Calculated properties

According to SCAN, TaPt (R-3m) (remark: doubtful: it includes the strain energy of another functional's geometry) has a formation energy of -0.44 eV/atom. According to PET-OMat-S (machine-learned potential), CdZn<sub>2</sub>S<sub>2</sub>Te (P3m1) has a formation energy of -0.60 eV/atom. According to rSCAN, Hf<sub>2</sub>TaS<sub>2</sub>Se<sub>4</sub> (P3m1) (remark: doubtful: it includes the strain energy of another functional's geometry) has a formation energy of -1.40 eV/atom. According to optB88-vdW, SrZn<sub>2</sub>F<sub>6</sub> (P-31m) has a formation energy of -3.04 eV/atom. According to r2SCAN meta-GGA, Ta2V2Si4SbP3 (I4mm) has a formation energy of -0.43 eV/atom. According to PET-OMAD-S (machine-learned potential), Cu<sub>5</sub>AuGa<sub>2</sub> (I4/mmm) has a formation energy of -0.10 eV/atom. At the r2SCAN meta-GGA level, HfTiGe<sub>2</sub>O<sub>8</sub> (Cmm2) shows a formation energy of -2.61 eV/atom. According to PET-OMat-S (machine-learned potential), CsRb<sub>3</sub>Tl<sub>2</sub>In<sub>2</sub>Te<sub>4</sub> (Pm) has a formation energy of -0.63 eV/atom. At the DFT-LDA level, In4P3Sb (P3m1) shows a formation energy of -0.13 eV/atom. At the DFT-LDA level, Sr<sub>2</sub>SeH<sub>2</sub> (P-3m1) shows a formation energy of -1.22 eV/atom. At the DFT-LDA level, WMoS4 (Amm2) (remark: doubtful: it includes the strain energy of another functional's geometry) shows a formation energy of -1.06 eV/atom. At the r2SCAN meta-GGA level, Ag<sub>5</sub>AuCu<sub>2</sub> (I4/mmm) shows a formation energy of 0.05 eV/atom. According to r2SCAN+rVV10, Ge<sub>2</sub>Ga<sub>2</sub>Se<sub>5</sub> (R3m) has a formation energy of -0.39 eV/atom. At the DFT-LDA level, Ta<sub>10</sub>CoIr (C2/m) (remark: doubtful: it includes the strain energy of another functional's geometry) shows a formation energy of -0.12 eV/atom. At the HSE06 hybrid DFT level, Pt<sub>2</sub>AlGe (Pmc2<sub>1</sub>) shows a formation energy of -0.89 eV/atom. According to DFT (PBEsol), Li<sub>3</sub>UO<sub>4</sub> (I4/mmm) has a formation energy of -2.59 eV/atom. At the r2SCAN meta-GGA level, Cs<sub>3</sub>K<sub>2</sub>AuSb<sub>2</sub> (R-3m) shows a formation energy of -0.63 eV/atom. According to vdW-DF3-opt1, GeBi2S2Te2 (R3m) has a formation energy of -0.30 eV/atom. According to r2SCAN+rVV10, NiC<sub>2</sub>N<sub>2</sub>SeS (Cm) has a formation energy of 0.13 eV/atom. According to HSE06 hybrid DFT, TiSn<sub>2</sub>S<sub>4</sub>Se<sub>2</sub> (P-3m1) (remark: doubtful: it includes the strain energy of another functional's geometry) has a formation energy of -0.68 eV/atom. At the HSE06 hybrid DFT level, Li<sub>2</sub>SrOsO<sub>6</sub> (Fm-3m) shows a formation energy of -1.27 eV/atom. At the PET-OMat-S (machine-learned potential) level, ZrNbC (P-62m) shows a formation energy of -0.09 eV/atom. According to DFT-LDA, InAl5P6 (C222) (remark: doubtful: it includes the strain energy of another functional's geometry) has a formation energy of -0.54 eV/atom. According to r2SCAN+rVV10, Ra<sub>2</sub>Fe<sub>4</sub>AsP<sub>3</sub> (Amm2) has a formation energy of -0.59 eV/atom.